Simulation summary

gaseous Rh(thd)⁻, doublet, anion of: (2,2,6,6-tetramethyl-3,5-heptanedionato)rhodium / r2SCAN-D4//ωB97X-D3(BJ) (remark: a ground state's spin is unsure) / electronic energy of the quartet relative to the doublet: 0.09 eV
one Cu atom on free-standing monolayer h-BN with a single B vacancy, at 4% biaxial tension / HSE06+rVV10 on r2SCAN+rVV10 geometries (remark: the same calculation in r2SCAN+rVV10 missed its lab check) / binding energy (at its deepest site, against the free atom, positive if bound): 6.29 eV / energy relative to the free atom (at the transition state for passing through): -5.95 eV / energy relative to an adatom on the pristine sheet (at its deepest site): -5.97 eV / energy relative to an adatom on the pristine sheet (at the transition state for passing through): -5.64 eV
an O vacancy in amorphous InGaZnO4 (cooled at 270 K/ps), mean over sites / HSE06 (relaxed in HSE06) (remark: a learned potential made the glass; not checked against measurements; the RPA puts such levels lower in energy; some of its traps are shallow in r2SCAN, and may ionise in a larger cell) / transition level below conduction band (+2/0, after any downhill hop at each charge): -0.13 eV
F/a-Al₂O₃ at 7.2 F atoms nm⁻², Cl atom (bonded to H, and to Al of the surface; donating an H bond to F) of intact adsorbed HCl, coverage 0.90 per nm² / HSE06 ΔSCF on r2SCAN+rVV10 geometries (remark: its lab check passed, but had no case like this; one small patch, and a learned potential made the glass; the surface is metastable, as it has a lower form; a bond of the surface opens) / core-level Cl 2p3/2 binding energy (from the vacuum level of the adsorbate-free surface, calibrated to one measured line): 207.13 eV